{"formula": "the reaction Si2H6* + Br* → SiH3SiH2* + HBr* on Si-terminated Mo3Si(110) precovered with 7.4 Br per nm²", "case": "1.35 nm² cell", "xc": "optB88-vdW//rev-vdW-DF2", "remark": "the same calculation in rev-vdW-DF2 missed its lab check on clean surfaces' barriers; the layer rearranges into a higher form than its reference, and a lower one may exist; the barrier may be too low, as DFT didn't follow the whole path; it binds differently on the clean surface", "transition-state energy relative to that on the clean surface, both referenced to the gas phase [eV]": 2.71}
{"formula": "Al-doped rocksalt Zn0.67Mg0.33O with Al on 8.33% of cation sites and charge-compensating cation vacancies on 4.17%", "case": "stress-free, one quasi-random Zn26Mg16Al4O48 cell", "xc": "r²SCAN", "remark": "the same calculation in HSE06 missed its lab check", "calculated band gap (counting any defect levels) [eV]": 2.56}
{"formula": "adsorbed Al(CH3)3Cl splitting into adsorbed Al(CH3)2Cl and CH3 on the η2-CuAl(001) slab (Al/Cu-terminated, axes b < c < a)", "xc": "optB88-vdW//rev-vdW-DF2", "remark": "this method puts whole depositions too far uphill", "ΔE_r (each adsorbed species calculated separately) [eV]": -0.67}
{"formula": "pristine ZrN(100)", "case": "ordered monolayer of the amine C12H27N (R-NH2 → RNH2*, R = dodecyl), 4.77 molecules per nm², 1 per cell", "xc": "BEEF-vdW on rev-vdW-DF2 geometries", "remark": "this kind of calculation missed its lab check; such changes were mostly too negative; its size may be too small, as electrons can leak through the layer", "change in work function after coating (Δφ) [eV]": -0.74}
{"formula": "amorphous InGaZnO4 of low density (5.24 g/cm³)", "case": "O atom (of a hydroxyl; neighbours Zn at 2.03 Å (which has 4 O), Zn at 2.08 Å (4 O), Zn at 2.10 Å (4 O); H at 0.966 Å; 0.97 Å from the defect) at interstitial H (charge +1; as a hydroxyl; nearest metals Zn at 2.7 Å, Zn at 2.7 Å, Zn at 2.7 Å, Zn at 3.5 Å and In at 3.8 Å), 1 eV broadening, energy scale calibrated to ZnO's measured peak", "xc": "r2SCAN with a full core hole", "remark": "such values missed their lab check; a learned potential made the glass", "X-ray absorption onset E_onset at the O K edge (0.25 Mb criterion) [eV]": 533.71, "normalized first moment of the O K-edge XAS spectrum over 528–548 eV [eV]": 539.35, "O K-edge XAS peak position (1st of 3 peaks) [eV]": 536.4, "O K-edge photoabsorption peak location (no. 2 of 3) [eV]": 542.1, "E_peak (O K-edge absorption, peak 3 of 3) [eV]": 544.7}
{"formula": "O/Au(111) with 20.6 O atoms nm⁻² adsorbed on the originally clean surface", "case": "0.87 nm² cell", "xc": "r2SCAN+rVV10", "remark": "a rebuilt layer, which a real surface needn't reach", "⟨q_Bader⟩ before modification, surface Au sites taking up 1 added O [e]": 0.03, "mean net atomic charge (Bader) after modification, surface Au with 1 added O neighbours [e]": 0.18, "mean d(Au–Au) of intact back bonds, pre-modification, surface Au receiving 1 added O [Å]": 2.897, "mean d(Au–Au) of intact back bonds, post-modification, surface Au with 1 added O [Å]": 2.911}
{"formula": "Ge–Si bond oxidation in Ge(OH)3-SiH3 (SiGe cluster model) by aqueous H2SO5", "case": "3 further explicit waters, etchant at 1 mol/L, its parts already together, multistep oxidation", "xc": "ωB97M-V/SMD//B3LYP-D4", "remark": "this method missed its lab check; ωB97M-V's barriers for Ge and SiGe are far above those from measured etch rates", "gas-phase electronic contribution to ΔG‡ at 25 °C [kJ/mol]": -60.7, "solvation part of ΔG_act (continuum model, T = 25 °C) [kJ/mol]": 68.0, "ΔZPVE term in ΔG‡ (25 °C) [kJ/mol]": 4.2, "thermal enthalpy contribution to the Gibbs free energy of activation at 25 °C [kJ/mol]": -3.8, "−TΔS contribution to ΔG‡ at 25 °C [kJ/mol]": 62.3}
{"formula": "beta-Ga2O3", "sg": "C2/m", "case": "S_O defect, on the O site with 3 Ga neighbours at a mean 1.91 Å, net spin 1 μB at charge +3 and 0 μB at charge +2", "xc": "r²SCAN", "remark": "one charge is never the lowest (negative U); one charge would lose its carrier to a band; from an extrapolated curve; such values missed their lab check", "Franck–Condon relaxation energy in charge state +3 after a vertical transition from charge state +2 [eV]": 0.89, "HR factor, q = +3, starting at the q = +2 geometry": 26}
{"formula": "a free-standing (101) film of 6 cation layers cut from tetragonal (P42/nmc) HfO2", "case": "indexed on a 3.6 × 3.6 × 5.2 Å cell, with 2 H2O taken up on each face, doped with 2 Y for Hf and 1 O vacancy per 45 Å² cell, dopants in the second cation layer at the face with the lower vacuum level before doping", "xc": "PBEsol on r2SCAN+rVV10 geometries", "remark": "the same calculation in r2SCAN+rVV10 missed its lab check; the doped film is only metastable with the dopants in the middle", "Y segregation energy relative to the slab centre (negative if favourable) [eV per Y]": 0.035}
{"formula": "wurtzite Al0.67Sc0.33N with Y on 16.7% of the cation sites", "case": "(0001) film at +2% biaxial strain, one quasi-random Al24Sc16Y8N48 cell, uniform polarization reversal through the layered hexagonal structure", "xc": "r²SCAN", "remark": "not checked against measurements", "energy barrier for polarization reversal [meV per formula unit]": 106.3, "energy of the switched state relative to the initial state, with the dopant sites unchanged [meV per formula unit]": 0.1}
{"formula": "alpha-Ge", "case": "Sn_Ge-H_i, at the measured lattice, charge 0, spin 1/2, about C3v symmetry", "xc": "HSE06", "remark": "this charge is never the stable one; sensitive to the k-mesh", "total net spin on germanium atoms [electrons]": 0.58, "total net spin on hydrogen atoms [electrons]": 0.15, "total net spin on tin atoms [electrons]": 0.27}
{"formula": "amorphous In-Ga mixed oxide with a molar In-to-Ga ratio of 2:1", "case": "14 O atoms (those within 4 Å of the defect) at an O vacancy (charge +2; the missing O was bonded to 1 In and 2 Ga; nearest metals Ga at 2.1 Å, In at 2.2 Å, Ga at 2.6 Å, Ga at 2.8 Å and In at 3.6 Å)", "xc": "r²SCAN", "remark": "not checked against measurements; a learned potential made the glass; includes a lasting rearrangement of the glass; without the cell's charged background, about 0.2 eV higher per unit of positive charge", "average initial-state O 1s core-level binding energy shift relative to the same atoms in the defect-free structure [eV]": 0.11}
{"formula": "one Ga atom replacing one Si atom 0.4 Å under the Si-terminated (021) face of ZrSi2", "case": "axes c < a < b", "xc": "BEEF-vdW on rescaled rev-vdW-DF2 geometries", "remark": "the same calculation in rev-vdW-DF2 missed its lab check on pure metals", "substitution energy E_sub with GaH3 gas minus 3/2 H2 as the Ga reservoir and solid Si as the Si reservoir [eV]": -1.33, "segregation energy relative to the equivalent site 5.3 Å below the surface (negative if this site is favored) [eV]": -0.25}
{"formula": "ordered Mg0.125Zn0.875Se", "sg": "F-43m", "case": "W_Zn defect, an ordered alloy, on the 4b site with 4 Se neighbours at a mean 2.47 Å", "xc": "r2SCAN with HSE06 band edges", "zero-phonon line for hole capture in charge state +1 [eV]": 1.38, "relaxation energy for hole capture in charge state +1 [eV]": 0.37, "average phonon energy for hole capture in charge state +1 [meV]": 22, "HR factor S, lower limit (h⁺ capture, charge state +1)": 17.0, "classical barrier ΔE_b for non-radiative hole capture in the +1 charge state [eV]": 0.67, "emission FWHM at 300 K for hole capture in charge state +1 [eV]": 0.34}
{"formula": "SiH3(NiPr2) adsorbed on a free monolayer of WS2", "case": "coverage 0.72 per nm², intact", "xc": "ωB97M-V//r2SCAN+rVV10", "remark": "not checked against measurements", "adsorption energy (negative if bound) [eV]": -0.66}
{"formula": "elementary step Al(CH3O)(CH3)2* → Al(CH3)2* + CH3O* on the Al-terminated D0₂₃-ZrAl3(110) slab", "xc": "rev-vdW-DF2", "remark": "this method missed its lab check", "barrier height from the adsorbed reactant to the transition state [eV]": 0.56, "transition-state energy referenced to the vapour-phase reactant [eV]": -1.38}
{"formula": "alpha-cristobalite SiO2 (101) surface carrying 4.9 × 10¹⁴ single silanols/cm²", "case": "loss peak (mostly the O-H stretch of weakly hydrogen-bonded OH bonded to Si; the higher in wavenumber of 2 such) in the infrared difference spectrum (after less before, reacting groups only, field normal to the surface, 20 cm-1 line width) of the step O-H* + SiMe3(NC4H8) → O-SiMe2(NC4H8)* + CH4, 1.6 nm² cell", "xc": "r2SCAN+rVV10", "remark": "such values missed their lab check in r2SCAN+rVV10; the product may have lower forms", "vibrational frequency in the harmonic approximation [cm-1]": 3773}
{"formula": "reaction Rh(C2H4)2(Cp)* → Rh(C2H4)(Cp)* + C2H4* on Rh(111) precovered with 5.1 O per nm²", "case": "1.57 nm² cell", "xc": "r2SCAN+rVV10//rev-vdW-DF2", "remark": "the same calculation in rev-vdW-DF2 missed its lab check on clean surfaces' barriers; any barrier to entering the layer is left out; only an estimate, as no saddle converged; the slab's lower magnetic state isn't used", "transition-state energy referenced to the vapour-phase reactant [eV]": -0.17}
{"formula": "α-Al2O3", "case": "F_O-V_O, net spin 0 μB at charge -1 and 1 μB at charge -2", "xc": "HSE06", "remark": "the same atoms are lower as another defect; such values missed their lab check", "Franck–Condon relaxation energy in charge state -1 after a vertical transition from charge state -2 [eV]": 1.45, "HR factor, q = -1, starting at the q = -2 geometry": 24, "ħΩ (charge -1, -1/-2 configuration coordinate) [meV]": 51, "ħΩ (charge -2, -1/-2 configuration coordinate) [meV]": 50, "emission FWHM at 0 K for hole capture in charge state -2 [eV]": 0.72}
{"formula": "AlN(0001) surface with three F atoms per four surface Al atoms", "case": "surface Al atom (bonded to 3 N; 2.1 Å below the adsorbate-free surface's top heavy atom) beside reacted GaMe3 (split into C2H6Ga (on Al and F) and CH3 (on Al)), coverage 1.00 per nm²", "xc": "r2SCAN ΔSCF on r2SCAN+rVV10 geometries", "remark": "its lab check passed, but had no case like this; the slab has an unscreened polarization field; the slab's own field lowers the top's lines by roughly 0.55 eV against the substrate's; other products may be lower", "Al 2p3/2 binding energy shift relative to the substrate peak [eV]": 0.64, "initial-state contribution to the Al 2p3/2 core-level shift relative to the substrate peak [eV]": 0.45}
{"formula": "(Na, F) co-substituted perovskite SrHfO3 (1 Na on Sr sites and 1 F on O sites per 8 formula units)", "case": "lowest arrangement found, stress-free, space group Pm", "xc": "r2SCAN+rVV10", "remark": "not checked against measurements", "fraction of O character at the top of the valence band": 0.94, "hafnium character of the conduction-band-edge states": 0.83, "strontium character of the conduction-band-edge states": 0.11, "oxygen character of the conduction-band-edge states": 0.06}
{"formula": "O interstitial in 3:1:2 (In:Ga:Zn) amorphous In-Ga-Zn oxide", "case": "at a site where it rests at charge 0 as a peroxide ion, with O bonded to Zn at 1.99 Å, In at 2.29 Å, In at 2.36 Å, and O bonded to In at 2.15 Å, In at 2.48 Å", "xc": "HSE06 (relaxed in HSE06)", "remark": "a learned potential made the glass; not checked against measurements, and a related check on crystals missed; one site in one model", "correlation energy U including structural relaxation [eV]": -0.56}
{"formula": "ligand-exchange equilibrium [Zr(OH)2(H2O)6]²⁺ + C2H4O2 ⇌ [Zr(C2H3O2)(OH)(H2O)5]²⁺ + 2 H2O in water", "case": "ligand, in any protonation state: acetate", "xc": "DLPNO-CCSD(T)/CBS//B3LYP-D4 plus ωB97M-V/SMD solvation with no outer waters", "remark": "not checked against measurements, and ωB97M-V/SMD's mean absolute error on binding constants is 9.3 log units", "log10 equilibrium constant (25 °C)": 5.2}
{"formula": "reaction Mo(EtCp)* + O* → Mo* + cyclo[C(CH2CH3)(O)CHCHCHCH]* on Mo(110)", "xc": "harmonic transition-state theory on rev-vdW-DF2", "remark": "this method missed its lab check on barriers; an adsorbate's ring lies on the surface, and has nearly left its metal; a lower path, on which other bonds change too, may exist", "log10(k_f/s⁻¹) at 200 °C, per site at unit coverages": -15.6, "log10(k_f/s⁻¹) at 300 °C, per site at unit coverages": -10.5, "log10(k_f/s⁻¹) at 400 °C, per site at unit coverages": -6.9}